Calculated properties

| Crystal | Symmetry | System | Functional | Remark | Binding energy (of the most stable configuration found, positive if they attract) [eV] |
|---|---|---|---|---|---|
| copper | #225 | pair of substitutional Al and P atoms on the Cu sublattice, 108-site supercell | r²SCAN | this method missed its lab check on indium's pairs in Cu and Ag; may not be converged with the k-mesh | -0.004 |